[r2SCAN] tetragonal Mn3FeCo4 [P4/mmm, no. 123], partner: Zn(0001), face: (1 0 3): work of adhesion at the interface with Zn(0001) calculated with the r2SCAN functional = 2.78 J/m^2
[r2SCAN+rVV10 with HSE06 band edges] Cmce Ba5Sb4(100) on Fm-3m BaS(100), fit 2: ΔE_v (Ba5Sb4 relative to BaS) = 1.85 eV, ΔE_c (Ba5Sb4 relative to BaS) = -0.501 eV
[r2SCAN] ZrSiO4 [I41/amd], (100) surface: VBM depth below vacuum = 7.73 eV
[r2SCAN+rVV10 with HSE06 band edges] film of AlGaN2 (100) (Pmc2_1) [wurtzite (11-20)] on SiO2 (101) (P4_12_12): ΔE_v (AlGaN2 relative to SiO2) = 2.44 eV, ΔE_c (AlGaN2 relative to SiO2) = -0.729 eV